When an O atom (bonded to 1 In and 2 Zn; 3.81 Å from the defect) at interstitial H (charge -1; as a hydroxyl; nearest metals Ga at 2.4 Å, In at 2.6 Å, In at 2.7 Å, In at 3.2 Å and In at 3.2 Å) in amorphous In-Ga-Zn oxide (In:Ga:Zn = 2:2:1) is calculated with DFT-r2SCAN (remark: not checked against measurements; a learned potential made the glass; metals trap two of the electrons, and in HSE06 such forms are almost never as stable as charge +1; includes a lasting rearrangement of the glass; without the cell's charged background, about 0.2 eV higher per unit of positive charge; with the core hole its sign may differ), the initial-state O 1s binding-energy shift (relative to its element's mean in the defect-free film) is -0.65 eV and the initial-state O 1s binding-energy shift (relative to the same atom without the defect) is 0.37 eV.

We ran DFT-r2SCAN on an O atom (neighbours Ga at 1.81 Å (which has 4 O), In at 2.12 Å (6 O), In at 2.15 Å (6 O); 1.58 Å from the defect) at an O vacancy (charge +2; the missing O was bonded to 3 In and 1 Ga; nearest metals In at 2.0 Å, Ga at 2.2 Å, In at 2.4 Å, In at 2.8 Å and Zn at 3.5 Å) in amorphous InGaZnO4 of low density (4.75 g/cm³) (remark: not checked against measurements; a learned potential made the glass; without the cell's charged background, about 0.2 eV higher per unit of positive charge; with the core hole its sign may differ) and found that its initial-state O 1s binding-energy shift (relative to its element's mean in the defect-free film) is -0.19 eV and its initial-state O 1s binding-energy shift (relative to the same atom without the defect) is -0.43 eV.

When an O atom (bonded to 2 In and 1 Ga; 2.77 Å from the defect) at interstitial H (charge -1; as H on metal; nearest metals In at 1.9 Å, In at 2.0 Å, Ga at 3.2 Å, Ga at 3.3 Å and In at 3.3 Å) in amorphous phase of In-Ga-Zn-O with 2:1:1 cation stoichiometry is calculated with DFT-r2SCAN (remark: not checked against measurements; a learned potential made the glass; usually not the lowest form at this charge; without the cell's charged background, about 0.2 eV higher per unit of positive charge; with the core hole its sign may differ), the initial-state O 1s binding-energy shift (relative to its element's mean in the defect-free film) is -0.19 eV and the initial-state O 1s binding-energy shift (relative to the same atom without the defect) is -0.20 eV.

When an O atom (bonded to 1 In and 3 Zn; 1.61 Å from the defect) at interstitial H (charge -1; as a hydroxyl; nearest metals In at 2.2 Å, Zn at 2.4 Å, Zn at 2.5 Å, In at 2.5 Å and In at 2.9 Å) in amorphous phase of In-Ga-Zn-O with 5:1:6 cation stoichiometry is calculated with DFT-r2SCAN (remark: not checked against measurements; a learned potential made the glass; metals trap two of the electrons, and in HSE06 such forms are almost never as stable as charge +1; includes a lasting rearrangement of the glass; without the cell's charged background, about 0.2 eV higher per unit of positive charge; with the core hole its sign may differ), the initial-state O 1s binding-energy shift (relative to its element's mean in the defect-free film) is -0.18 eV and the initial-state O 1s binding-energy shift (relative to the same atom without the defect) is 0.25 eV.